We ran r2SCAN+rVV10 on AlNaSe2 (I-42d) and found that its net magnetic moment μ is 0.00 μB per atom.
We ran r2SCAN on Ni9NdCe2 (R-3m) and found that its ΔH_f is -0.31 eV/atom.
We ran HSE06, as a correction to r2SCAN+rVV10 on the (011) surface of Gd2W4O15 (P21/c) (remark: about 1.2 eV more on a face of like energy) and found that its ionization energy (HSE06) is 8.90 eV and its HSE06 electron affinity of the most stable surface is 3.40 eV.
We ran r2SCAN+U ΔSCF, scaled to measurement on pyrochlore lutetium stannate and found that its estimated energy of the first Ce³⁺ 4f–5d absorption band is 3.24 eV.
When Ti5Te4 (I4/m) is calculated with r2SCAN, the E_surf for the lowest-energy termination of the most easily formed face is 0.31 J/m2 and the work function of the most stable termination of the lowest-energy surface is 4.00 eV.
When HfLaF7 (P2_1) is calculated with r2SCAN, the ΔH_f is -4.24 eV/atom.
We ran r2SCAN+rVV10 on a (1 0 -1)-oriented surface of As4S5 (tetraarsenic pentasulfide) (P2_1/m) and found that its surface formation energy is 0.14 J/m2.
We ran PBEsol-1/2 on As 4p and Sb 5p on ordered InSb0.125As0.875 (F-43m) (shells: As 4p Sb 5p) and found that its bandgap calculated with PBEsol-1/2 applied to the As-4p and Sb-5p orbitals is 0.61 eV.
When Be2GeSiP4 (I-4) is calculated with HSE06 with spin-orbit coupling where it matters, at 300 K, the HSE06 hole DOS mass is 0.68 mₑ.
We ran r2SCAN+rVV10 on ordered In0.2Al0.8Sb (Imm2) and found that its bulk modulus is 55 GPa.
When ScAuO2 (P6_3/mmc) is calculated with HSEsol, the net magnetic moment μ is 0.00 μB per atom.
When Ti6CdN4 (Cmcm) is calculated with PBEsol, the density ρ is 5.97 g/cm^3, the decomposition energy ΔE_d (compound minus competing phases) is 105 meV atom⁻¹ and the density of states at the Fermi energy is 0.42 per eV per atom.